DFT results

* Sr2CoZnO2Se2 (space group P3m1): LC-ωPBE (remark: not the ground state) calculated E<sub>g</sub> 7.35 eV
* CdSiBr6 (space group R-3): GW (G0W0@r2SCAN) calculated lowest direct bandgap 2.880 eV
* Ti<sub>2</sub>NAs (space group P6<sub>3</sub>/mmc): GGA-PBEsol electronic DOS in a window of about ±0.2 eV centered on the Fermi energy 0.379 states/eV per atom, Voigt–Reuss–Hill shear modulus 115.3 GPa, E<sub>VRH</sub> 289.0 GPa, C<sub>11</sub> 303.7 GPa, C<sub>12</sub> 126.9 GPa, C<sub>13</sub> 139.8 GPa
* Rh<sub>9</sub>TiTa<sub>2</sub> (space group P-3m1): PET-OMat-S (machine-learned potential) (remark: without LO-TO splitting) highest phonon wavenumber at q = 0 (without LO–TO splitting) 245 cm-1
* PbMn (space group P2<sub>1</sub>3): HSE06 magnetic moment per atom 2.13 μB per atom
* ordered Ba<sub>0.75</sub>Sr<sub>0.25</sub> (space group Cmmm): HSE06 (remark: doubtful) Fermi velocity averaged over the Fermi surface 2.874 10⁵ m/s
* SnHgCu<sub>2</sub>STe<sub>3</sub> (space group Cm): PET-OMat-S (machine-learned potential) Voigt–Reuss–Hill shear modulus 18.41 GPa, E<sub>VRH</sub> 48.80 GPa, ν<sub>H</sub> 0.325, longitudinal acoustic velocity (polycrystalline average) 3.371 km/s, transverse wave speed c<sub>T</sub> in a polycrystalline solid 1.716 km/s, Debye temperature Θ<sub>D</sub> from the average sound velocity 187.2 K
* Ca<sub>2</sub>SeH<sub>2</sub> (space group P-3m1): optB88-vdW m<sub>e</sub>* 0.52 m0
* Hf2SiC (space group P63/mmc): r²SCAN (remark: without LO-TO splitting) highest phonon wavenumber at q = 0 (without LO–TO splitting) 579 cm-1
* SnZrO<sub>4</sub> (space group Cmmm), at p = 4 GPa: optB88-vdW calculated E<sub>g</sub> 2.20 eV
* WZr<sub>2</sub>N<sub>3</sub> (space group P-3m1): GGA-PBEsol wavenumber of the lowest-lying optical phonon at the Brillouin zone centre (negative if imaginary) 115.2 cm-1
* Ru<sub>2</sub>HfAs<sub>2</sub> (space group I4/mmm): LDA E<sub>form</sub> -0.34 eV atom⁻¹